Computed values

With r2SCAN, we obtain for ThZr2F12 (C2/m) a valence-band separation Ev1 − Ev2 of 0.00 eV.
Calculations on TlAgSeO4 (I-4) with r2SCAN yield a valence-band separation Ev1 − Ev2 of 0.31 eV.